DFT results

crystal & case & functional & remark & result \\
\hline
SiOCH, modeled as methylated amorphous SiO2 with 2.8 Si-CH3 and 1.4 OH per nm² & reaction [CHO2]* + Ru(EtCp)2 → EtCp* + [CHO2]Ru(EtCp) (Ru(EtCp)2 = bis(ethylcyclopentadienyl)ruthenium) at a full inhibitor layer of HCOOH (bound by HCOOH + OH* → CHO2* + H2O; 1.4 per nm²), 1.45 nm² cell, gas at 10 Pa & transition-state theory on HSE06-D3(BJ)//r2SCAN+rVV10 & not checked against measurements; from a constrained structure, not a true saddle; one patch of a glass that a learned potential made; the slab may have a lower form; with estimated vibrations & Arrhenius activation energy of the reaction from the adsorbed state (250 °C) 3.60 eV; log10 of the rate constant of the reaction from the adsorbed state in s⁻¹ (250 °C) -21.5; log10 of the reverse rate constant in s⁻¹ (250 °C) 2.8; log10 of the reaction probability per collision (250 °C) -33.3 \\
bare Cu(111) & reaction Hf(NMe2)4 → C8H23HfN4* + H* (by C-H scission; Hf(NMe2)4 = tetrakis(dimethylamido)hafnium) at a full inhibitor layer of 3-hexyne (bound by hexyne → C6H9* + ½ H2; 2.7 per nm²), less one molecule per cell,, 1.48 nm² cell, gas at 10 Pa & transition-state theory on rev-vdW-DF2//r2SCAN+rVV10 & not checked against measurements; an unconfirmed saddle; the inhibitors move aside, over an unknown barrier; with estimated vibrations & Arrhenius activation energy of the reaction from the adsorbed state (250 °C) 1.05 eV; log10 of the rate constant of the reaction from the adsorbed state in s⁻¹ (250 °C) -0.2; log10 of the reverse rate constant in s⁻¹ (250 °C) 11.1; log10 of the reaction probability per collision (250 °C) -13.2 \\
amorphous HfO2 with 6.7 OH/nm² & reaction O-H* + HfI4 → O-HfI3* + HI, 1.19 nm² cell, gas at 10 Pa & transition-state theory on r2SCAN+rVV10 & this method missed its lab check on sticking probabilities; one patch of a glass that a learned potential made; with estimated vibrations & Arrhenius activation energy of the reaction from the adsorbed state (250 °C) 0.65 eV; log10 of the prefactor of the reaction from the adsorbed state in s⁻¹ (250 °C) 12.4; log10 of the rate constant of the reaction from the adsorbed state in s⁻¹ (250 °C) 6.2; log10 of the reverse rate constant in s⁻¹ (250 °C) 10.1; log10 of the reaction probability per collision (250 °C) 0.0 \\
bare Ru(0001) & reaction MoCl5 → MoCl4* + Cl* at a full inhibitor layer of 3-hexyne (bound by hexyne → C6H9* + ½ H2; 3.2 per nm²), less one molecule per cell,, 1.57 nm² cell, gas at 10 Pa & transition-state theory on optB88-vdW//r2SCAN+rVV10 & not checked against measurements; an unconfirmed saddle; with estimated vibrations & Arrhenius activation energy of the reaction from the adsorbed state (400 °C) 0.63 eV; log10 of the rate constant of the reaction from the adsorbed state in s⁻¹ (400 °C) 8.5; log10 of the reaction probability per collision (400 °C) 0.0 \\
pristine TiN(100) & reaction RuCp2 → C10H9Ru* + H* (by C-H scission, with the H going to the surface's N; RuCp2 = bis(cyclopentadienyl)ruthenium) at a full inhibitor layer of ethanol (bound by EtOH → C2H5O* + ½ H2; 6.7 per nm²), less one molecule per cell,, 1.78 nm² cell, gas at 10 Pa & transition-state theory on r2SCAN+rVV10 & not checked against measurements; a lower path may exist; its electronic state is in doubt; with estimated vibrations & Arrhenius activation energy of the reaction from the adsorbed state (250 °C) 2.24 eV; log10 of the prefactor of the reaction from the adsorbed state in s⁻¹ (250 °C) 12.8; log10 of the rate constant of the reaction from the adsorbed state in s⁻¹ (250 °C) -8.8; log10 of the forward rate per site in s⁻¹, ignoring the reverse reaction (250 °C) -14.7 \\
β-Si3N4(0001) with 6.0 OH and 6.0 NH per nm², carrying the product of O-H* + MoOF4 → O-MoOF3* + HF & reaction MoOF3* + H2 → MoHOF2* + HF, 1.50 nm² cell, gas at 10 Pa & transition-state theory on r2SCAN+rVV10 & not checked against measurements; the precursor's own reaction is doubtful; the slab has a lower form & Arrhenius activation energy of the reaction from the adsorbed state (250 °C) 1.61 eV; log10 of the prefactor of the reaction from the adsorbed state in s⁻¹ (250 °C) 10.8; log10 of the rate constant of the reaction from the adsorbed state in s⁻¹ (250 °C) -4.8; log10 of the reverse rate constant in s⁻¹ (250 °C) 7.2; Arrhenius activation energy of desorption of the gaseous product (250 °C) 0.70 eV; log10 of the prefactor of desorption of the gaseous product in s⁻¹ (250 °C) 16.4 \\
amorphous Al2O3 with 7.2 OH per nm² & reaction O-H* + MoCl5 → O-MoCl4* + HCl at a full inhibitor layer of butyl(dimethylamino)dimethylsilane (bound by SiMe2(nBu)(NMe2) + H* → SiC6H15* + C2H7N; 2.7 per nm²), less one molecule per cell,, 1.11 nm² cell, gas at 10 Pa & transition-state theory on optB88-vdW//r2SCAN+rVV10 & not checked against measurements; an unconfirmed saddle; one patch of a glass that a learned potential made; the reference layer relaxed to a lower form; the slab has a lower form; with estimated vibrations & Arrhenius activation energy of the reaction from the adsorbed state (400 °C) 1.13 eV; log10 of the rate constant of the reaction from the adsorbed state in s⁻¹ (400 °C) 4.7; log10 of the reaction probability per collision (400 °C) -4.3 \\
clean W(110) surface & reaction Hf(NMe2)4 → C8H23HfN4* + H* (by C-H scission; Hf(NMe2)4 = tetrakis(dimethylamido)hafnium) at a full inhibitor layer of C6H6 (bound by C6H6 → C6H5* + ½ H2; 2.7 per nm²), less one molecule per cell,, 1.48 nm² cell, gas at 10 Pa & transition-state theory on r2SCAN+rVV10 & not checked against measurements; with estimated vibrations & Arrhenius activation energy of the reaction from the adsorbed state (250 °C) 0.62 eV; log10 of the prefactor of the reaction from the adsorbed state in s⁻¹ (250 °C) 13.1; log10 of the rate constant of the reaction from the adsorbed state in s⁻¹ (250 °C) 7.1; log10 of the reverse rate constant in s⁻¹ (250 °C) 0.4; log10 of the reaction probability per collision (250 °C) -3.1 \\
clean Pt(111) surface & reaction Hf(NMe2)4 → C8H23HfN4* + H* (by C-H scission; Hf(NMe2)4 = tetrakis(dimethylamido)hafnium) at a full inhibitor layer of butanethiol (bound by BuSH → C4H9S* + ½ H2; 5.4 per nm²), 1.67 nm² cell, gas at 10 Pa & transition-state theory on rev-vdW-DF2//r2SCAN+rVV10 & not checked against measurements; a higher saddle may lie on the way; a surface atom is drawn up, over an unknown barrier; an unconfirmed saddle; with estimated vibrations & Arrhenius activation energy of the reaction from the adsorbed state (250 °C) 2.52 eV; log10 of the rate constant of the reaction from the adsorbed state in s⁻¹ (250 °C) -15.0; log10 of the reaction probability per collision (250 °C) -30.2 \\
Si(100)-(2×1), with one Cl on each dimer atom & reaction PCl3 → PCl2* + Cl* (opening one of the surface's Si-Si bonds), 1.18 nm² cell, gas at 10 Pa & transition-state theory on optB88-vdW//r2SCAN+rVV10 & r2SCAN+rVV10 missed its lab check on sticking probabilities & Arrhenius activation energy of the reaction from the adsorbed state (250 °C) 2.18 eV; log10 of the rate constant of the reaction from the adsorbed state in s⁻¹ (250 °C) -8.7; log10 of the reverse rate constant in s⁻¹ (250 °C) 5.7; log10 of the forward rate per site in s⁻¹, ignoring the reverse reaction (250 °C) -17.5 \\